{"compound": "bare low-quartz SiO2(0001) closed by Si-O-Si bridges", "system": "band of the symmetric C-H stretch of CH3 bonded to N (2 modes per cell) at the reacting site after the step SiMe3(NMe2) → SiMe3* + NMe2*, 1.4 nm² cell", "method": "rev-vdW-DF2", "remark": "the product may have lower forms", "mean length of the bonds involved in the stretch [Å]": 1.107}